DFT results

According to RPBE, Nb diffusion along the Σ11 (113)[1-10] symmetric tilt grain boundary in fcc Ir (remark: the same calculation in r2SCAN missed its lab check) has a ΔE for moving the solute from its most stable bulk Ir site to the segregation site (negative = downhill) of -0.09 eV.